Simulation summary

r²SCAN predicts that Zr substituting for La in LaRuPdSi2 (I-4m2) (1 in 9) has a substitution energy E_sub of 0.80 eV.